{"compound": "reaction AlCpI* → Al(Cp)* + I* on Al/Cu-terminated η2-CuAl(001) (axes b < c < a)", "method": "RPBE//rev-vdW-DF2", "remark": "this method puts whole depositions too far uphill; an adsorbate has partly split", "reaction energy at infinite separation of the adsorbed species [eV]": -0.12}
{"compound": "CHOH on (CH₃)₃CN/Mo(110) at a precoverage of 2.9 (CH₃)₃CN/nm²", "system": "slab area 1.75 × 10⁻¹⁴ cm² per cell", "method": "rev-vdW-DF2", "shortest interfacial C–Mo bond, adsorbate C to surface Mo [Å]": 2.14, "shortest interfacial H–Mo bond, adsorbate H to surface Mo [Å]": 2.10, "shortest interfacial O–Mo bond, adsorbate O to surface Mo [Å]": 2.42, "d(C–H) in the adsorbate [Å]": 1.14, "d(C–O) in the adsorbate [Å]": 1.46, "d(O–H) in the adsorbate [Å]": 0.98}
{"compound": "amorphous In-Ga-Zn oxide (In:Ga:Zn = 3:2:1)", "system": "O atom (bonded to 3 In; 2.82 Å from the defect) at an O vacancy holding one H (charge -1; as H on metal; the missing O was bonded to 4 In; nearest metals In at 1.9 Å, In at 2.1 Å, In at 2.4 Å, In at 2.9 Å and Ga at 3.5 Å)", "method": "LAK on r²SCAN geometries", "remark": "such values missed their lab check; a learned potential made the glass; it may ionize in a larger cell; metals trap two of the electrons, and in HSE06 such forms are almost never as stable as charge +1", "¹⁷O QCC (C_Q) [MHz]": 3.91}
{"compound": "O-doped wurtzite AlN with O on 6.25% of anion sites and charge-compensating vacancies on 2.08% of cation sites", "system": "(0001) film at +1% biaxial strain, Al47N45O3 cell, uniform polarization reversal through the layered hexagonal structure", "method": "r²SCAN+rVV10", "remark": "not checked against measurements", "switching barrier E_b [meV per formula unit]": 330.2, "energy of the switched state referenced to the as-built state, dopants staying on the same sites [meV per formula unit]": 0.0}
{"compound": "SiBrI₃ adsorbate on the Si-terminated (021) surface of ZrSi₂ (axis setting c < a < b)", "method": "rev-vdW-DF2", "remark": "this method missed its lab check on binding energies; an adsorbed state has a lower form, perhaps behind a barrier; some starts fell apart, so it may be short-lived", "ΔG_ads (harmonic approximation, 200 °C, 10 Pa) [eV]": 0.31, "ΔG_ads (harmonic approximation, 300 °C, 10 Pa) [eV]": 0.57, "ΔG_ads (harmonic approximation, 400 °C, 10 Pa) [eV]": 0.82}
{"compound": "α-cristobalite SiO₂(101) surface with 4.9 single silanol groups/nm²", "system": "reaction In-O-H* + TiCl4 → In-O-TiCl3* + HCl (next cycle's ligand exchange; following O-H* + InMe3 → O-InMe2* + CH4 and then O-InMe2* + H2O → O-InMe(OH)* + CH4 and then O-InMe(OH)* + H2O → O-In(OH)2* + CH4; the grafted In is bonded to one O and one OH of the surface), simulation box cross-sectional area: 1.63 nm2", "method": "transition-state theory on r²SCAN+rVV10", "remark": "this method missed its lab check on barriers; a lower path may exist; other bonds change too; the starting surface has a lower form", "log10 of the first-order rate constant in s⁻¹ for barrier crossing from the adsorbed state at 100 °C": 0.3, "log10 of the first-order rate constant in s⁻¹ for barrier crossing from the adsorbed state at 200 °C": 3.0, "log10 of the first-order rate constant in s⁻¹ for barrier crossing from the adsorbed state at 300 °C": 4.8, "log10 of the first-order rate constant in s⁻¹ for barrier crossing from the adsorbed state at 400 °C": 6.0}
{"compound": "Ge–H bond cleavage in the germanium cluster model GeH(GeH₃)₂-H by NH₂O⁻ in aqueous solution", "system": "microsolvated by 3 extra waters, 1 mol/L etchant, associative route", "method": "ωB97M-V/SMD//B3LYP-D4", "remark": "this method missed its lab check; no saddle was found, so a constrained structure stands in for it", "electronic energy of the first saddle point (Ge–O bond formation) measured from the separated reactants [kJ/mol]": 20.6}
{"compound": "gaseous SiCpCl", "system": "name: chloro(cyclopentadienyl)silicon", "method": "binary-encounter-Bethe (BEB) theory on G0W0 levels//ωB97X-D3(BJ)", "remark": "not checked against measurements", "total ionization cross section at an incident electron energy of 70 eV [Å²]": 19.0, "total ionization cross section at an incident electron energy of 100 eV [Å²]": 18.1, "total ionization cross section at an incident electron energy of 200 eV [Å²]": 13.9, "total ionization cross section at an incident electron energy of 500 eV [Å²]": 7.95, "total ionization cross section at an incident electron energy of 1000 eV [Å²]": 4.77}
{"compound": "C on O's site in a stack of amorphous HfO2 between Ru(0001) electrodes", "system": "9.2 Å from the electrode's outer plane at interface 1, in the amorphous HfO2, at a site bonded to 3 Hf, 10.5×10¹³ per cm²", "method": "HSE06 hybrid DFT", "remark": "one site in one model; includes a false magnetism of the electrode", "defect charge state q at the Fermi level of the electrode [e]": 3, "Bader electrons gained by the electrode from the defect": 1.16, "C–O bond length, the shortest bond of the C atom [Å]": 1.360, "Bader charge of the C atom [e]": 0.58}
{"compound": "TaF₄ adsorbed on the Si-terminated TaSi₂(10-12) surface precovered with 15.7 Si atoms/nm²", "system": "slab area 1.53 × 10⁻¹⁴ cm² per cell", "method": "optB88-vdW//rev-vdW-DF2", "remark": "the same calculation in rev-vdW-DF2 missed its lab check on clean surfaces; the surface itself rearranges; the layer rearranges into a lower form than its reference; the layer is metastable", "adsorption energy E_ads (negative = bound) [eV]": -1.88}
{"compound": "the reaction NiCp(NO)* → Ni(cyclo[CCHCHCHCH])(NO)* + H* on Ni-terminated δ-Ni2Si(100) (axes b < a < c) precovered with 7.6 H per nm²", "system": "1.05 nm² cell", "method": "optB88-vdW//rev-vdW-DF2", "remark": "the same calculation in rev-vdW-DF2 missed its lab check on clean surfaces' barriers; the layer rearranges into a higher form than its reference, and a lower one may exist; the barrier may be too high, as the path starts above the reactants' lowest state", "transition-state energy relative to the adsorbed reactant [eV]": 1.78}
{"compound": "carbon interstitial near the heterointerface of an amorphous HfO₂ film on amorphous InGaZn₄O₇", "system": "4.5 Å into the amorphous InGaZn4O7 from interface 2, bonded to 3 O at charge +4, bonded to 1 Ga + 2 O at charge +2", "method": "HSE06 hybrid DFT", "remark": "one site in one model; shallow levels aren't counted", "stable charge state at the VBM of amorphous InGaZn₄O₇ [e]": 4, "charge state of lowest formation energy at the conduction band minimum of amorphous InGaZn₄O₇ [e]": 2}
{"compound": "amorphous InGaZnO4 of low density (5.24 g/cm³)", "system": "metal with a share of the trapped electrons at interstitial H (charge -1; with two electrons trapped on metals)", "method": "HSE06 ΔSCF on r²SCAN geometries", "remark": "not checked against measurements; a learned potential made the glass; without the cell's charged background, about 0.2 eV higher per unit of positive charge; some sites may ionize in a larger cell; most sites include a lasting rearrangement of the glass; most sites are probably less stable than at charge +1", "mean shift in Zn 2p core-electron binding energy (ΔCEBE) across 5 sites where the atom is zinc, measured from that element's average in the defect-free film [eV]": 0.11, "Zn 2p binding energy minus its mean value in the defect-free film (minimum over 5 Zn sites) [eV]": -0.25, "maximum ΔE_B(Zn 2p) over 5 Zn-occupied sites, referenced to the mean for Zn in the defect-free film [eV]": 0.63}
{"compound": "clean β-Ga₂O₃(010) slab", "system": "surface Ga atom (bonded to 3 O, and to Cl of the adsorbate; 0.2 Å below the adsorbate-free surface's top heavy atom) beside reacted HCl (split into Cl (on Ga) and H (on O)), at a coverage of 0.73/nm²", "method": "r²SCAN ΔSCF on r²SCAN+rVV10 geometries", "remark": "its lab check passed, but had no case like this; the surface is metastable, as it has a lower form; other products may be lower", "Ga 2p3/2 chemical shift referenced to the substrate's own Ga 2p3/2 line [eV]": 0.00, "initial-state contribution to the Ga 2p3/2 core-level shift relative to the substrate peak [eV]": 0.04, "final-state contribution to the Ga 2p3/2 core-level shift relative to the substrate peak [eV]": -0.04}
{"compound": "h-BN", "space_group": "P6₃/mmc", "system": "complex of B-site Mg and B-site Mg, at the measured lattice, charge -1, spin 1/2, about C1 symmetry, nucleus: B with 3 N at 1.38 to 1.46 Å, 1.38 Å from the atom with the most spin", "method": "r²SCAN on HSE06 geometries", "remark": "this charge is never the stable one; in a test radical the isotropic part was over 25% off the all-electron value", "isotropic ¹¹B hyperfine coupling constant [MHz]": -33.0, "dipolar hyperfine coupling T of ¹¹B (A∥ = a_iso + 2T) [MHz]": 4.73}
{"compound": "single Hf adatom at a densely packed step edge of Au(100)", "method": "transition-state theory on r²SCAN+rVV10", "remark": "this method missed its lab check on barriers; the adatom is metastable, as it's lower once it enters or rearranges the surface; the prefactor is assumed, and may be tenfold off", "step-edge diffusion hop rate per path along the lower side of the step at 25 °C [s⁻¹]": 4.2e+07, "step-edge diffusion hop rate per path along the lower side of the step at 100 °C [s⁻¹]": 5.7e+08, "step-edge diffusion hop rate per path along the lower side of the step at 250 °C [s⁻¹]": 1.2e+10, "step-edge diffusion hop rate per path along the lower side of the step at 400 °C [s⁻¹]": 7.2e+10}